Calculated properties

DFT (r2SCAN) run on CuGeSiP3 (space group Cm, monoclinic), (010) facet, 7.5 Å thin film finished: average nearest-neighbour interatomic distance = 2.243 Å, slab thickness d between the centres of the outermost atoms = 6.503 Å, minimum interatomic distance = 2.186 Å
hybrid DFT (HSE06) run on Au5Ag4Ge (space group P4/mmm), (101) surface, 8.6 Å film finished: workfunction = 4.4 eV